Computed values

r²SCAN+rVV10 predicts that the band of the Ga-F stretch of F bonded to Ga and W (mixed with the Zn-O stretch of OH bonded to two Zn; one mode per cell) at the reacting site before the step O-H* + O-WF5* → (O)2WF4* + HF (earlier: WF6 binds at O-H and loses F as HF) on InGaZnO4 (amorphous, surface OH: 6.9 nm⁻²) (slab model with a cell area of 1.2 nm²) (remark: one small patch, and a learned potential made the glass; less sure, as it couples to atoms that were held) has a share of the named motion in the band of 36 %.
r²SCAN+rVV10 predicts that the band of the bend of CH bonded to two C and Pt (mixed with the C-C stretch of CH bonded to two C and Pt; the 3rd highest in wavenumber of 5 such; 3 modes per cell) at the reacting site after the step Pt(MeCp)Me3 → C9H15Pt* + H* (Pt(MeCp)Me3 dissociates at a C-H bond of the ring's methyl) on Ru(0001), with a quarter layer of O in hcp hollows (2×2) (1.0 nm² cell) (remark: the product may have lower forms) has a share of the named motion in the band of 53 %.
r²SCAN+rVV10 predicts that the band of the bend of CH bonded to two C and O (mixed with the umbrella of CH3 bonded to C; 2 modes per cell) at the reacting site after the step O-SiMe3* + AlMe2(OiPr) → O-AlMe(OiPr)* + SiMe4 (earlier: SiMe3(NMe2) binds at O-H and loses NMe2 as HNMe2) on (101)-oriented alpha-cristobalite SiO2 with 4.9 Q3 Si-OH surface sites per nm² (slab model with a cell area of 1.6 nm²) (remark: the product may have lower forms) has a share of the named motion in the band of 65 %.
r²SCAN+rVV10 gives the band of the antisymmetric deformation of CH3 bonded to three Mo (mixed with the umbrella of CH3 bonded to three Mo; the lower in wavenumber of 2 such; one mode per cell) at the reacting site after the step InMe3 → InMe2* + Me* on clean Mo(110) (slab model with a cell area of 1.1 nm²) (remark: the product may have lower forms) a share of the named motion in the band of 79 %.
r²SCAN+rVV10 predicts that the band of the rock of NH2 bonded to Si (4 modes per cell) at the reacting site before the step Ru(chd)(CO)3 → Ru(chd)(CO)2* + CO (chd = 1,3-cyclohexadiene) on NH2/NH-terminated β-Si3N4(0001) (6.0 NH2 nm⁻², 6.0 NH nm⁻²) (slab model with a cell area of 1.5 nm²) (remark: less sure, as it couples to atoms that were held) has a share of the named motion in the band of 76 %.
r²SCAN+rVV10 predicts that the band of the rock of CH3 bonded to Al (mixed with the bend of OH bonded to two Al; the lower in wavenumber of 2 such; one mode per cell) at the reacting site after the step O-SiMe3* + AlMe3 → O-AlMe2* + SiMe4 (earlier: SiMe3(NMe2) binds at O-H and loses NMe2 as HNMe2) on hydroxylated α-Al2O3(0001) surface with 15.3 bridging OH groups per nm² (slab model with a cell area of 1.4 nm²) (remark: the product may have lower forms; less sure, as it couples to atoms that were held) has a share of the named motion in the band of 26 %.
r²SCAN+rVV10 predicts that the band of the rock of CH3 bonded to Si (the highest in wavenumber of 3 such; 3 modes per cell) at the reacting site after the step O-H* + SiMe3Cl → O-SiMe3* + HCl on hydroxylated m-HfO2(-111) with 2.3 terminal and 2.3 bridging OH groups per nm² (slab model with a cell area of 1.3 nm²) (remark: the product may have lower forms) has a share of the named motion in the band of 80 %.
r²SCAN+rVV10 predicts that the band of the bend of GeH bonded to Ge and two Si (mixed with the wag of AsH2 bonded to Ge; 2 modes per cell) at the reacting site after the step AsH3(g) → AsH2* + H* (at two bonded surface atoms (bare Ge and bare Ge)) on otherwise H-covered Si(110) (1.3 nm² cell) (remark: the product may have lower forms) has a share of the named motion in the band of 75 %.
r²SCAN+rVV10 gives the band of the skeletal bend at C bonded to O and Ru (mixed with the symmetric Ru-C stretch of C bonded to O and Ru; skeletal bend at Ru bonded to three Al and six C; the highest in wavenumber of 3 such; 2 modes per cell) at the reacting site after the step Ru(dmbd)(CO)3 → Ru(dmbd)(CO)2* + CO* (dmbd = 2,3-dimethylbutadiene) on clean Al(111) (slab model with a cell area of 1.1 nm²) (remark: the product may have lower forms) a share of the named motion in the band of 42 %.